DFT results

(101) surface of α-cristobalite SiO₂ with a single-silanol density of 4.9 nm⁻², etch step (*NH)2(*O)SiF + HF(g) + NH3(g) → (*NH)2SiF2 + *OH + NH3(g) (HF breaking the Si-O back bond, with NH3 as the proton's relay; NH in place of two of the site's O neighbours), 1.63 nm² surface cell
functional: HSE06-D3(BJ)//r2SCAN+rVV10 with a ωB97M-V cluster correction
remark: r2SCAN+rVV10 missed its lab check on barriers; a higher saddle may lie on the way; a proton is already shared or passed in the adsorbed state; the products lie above the transition state; the saddle covers only a later part of the step
activation energy Ea with respect to the adsorbed reactant state: 1.32 eV

Si(001)-(2×1):H, reaction GeH3SiH3(g) + H* → SiH3* + GeH4(g) (exchange with a surface group; the molecule's Si atom gives one of its own H atoms to the leaving group, and takes the surface's) at a surface Ge atom next to Si, 2.36 nm² supercell
functional: rev-vdW-DF2//r2SCAN+rVV10
remark: not checked against measurements
reaction barrier with respect to the adsorbed initial state: 1.83 eV
transition-state energy relative to the separated reactants: 1.45 eV
reverse activation energy relative to the adsorbed products: 1.90 eV
effective barrier with desorption included (largest climb from any state to a later one along the reaction path): 1.83 eV

Ge(111) with a monolayer of H (one on each outermost Ge atom), etch step (*Ge)GeH2Cl + HF(g) → *GeH + GeH2ClF(g) (HF breaking the last Ge-Ge back bond), 1.25 nm² surface cell
functional: RPBE//r2SCAN+rVV10
remark: r2SCAN+rVV10 missed its lab check on barriers
activation energy Ea with respect to the adsorbed reactant state: 1.81 eV
transition-state energy relative to the separated reactants: 1.71 eV
reverse activation energy relative to the adsorbed products: 1.79 eV

Si(100)-(2×1), with one Cl on each dimer atom, etch step (*O)2(*SiCl)SiCl + Cl(g) → (*O)2SiCl2 + *SiCl• (Cl• breaking the Si-Si dimer bond; O inserted in two of its back bonds), 1.18 nm² cell
functional: RPBE//r2SCAN+rVV10
remark: r2SCAN+rVV10 missed its lab check on barriers; a lower path may exist; semilocal DFT tends to lower or remove radicals' barriers
energy barrier from the adsorbed state: 0.54 eV

a-Si₃N₄ (NH₂ areal density = 4.3 nm⁻², NH areal density = 4.3 nm⁻²), etch step (*N)2(*NH)Si(OH) + H2O(g) → (*N)2Si(OH)2···*NH2 (H2O adding across the Si-N back bond (to *NH)), Si site, starting neighbours O 1.64 Å, N 1.71 Å, N 1.79 Å, N 1.86 Å, 1.16 nm² surface cell
functional: r2SCAN+rVV10
remark: this method missed its lab check on barriers; its edge-sharing tetrahedra may be unusually reactive; one patch of a glass that a learned potential made; one site of one small amorphous model; other bonds change too; the surface is metastable, as it has a lower form
activation energy Ea with respect to the adsorbed reactant state: 2.03 eV
transition-state energy relative to the separated reactants: 1.30 eV
ΔE‡_rev: 2.49 eV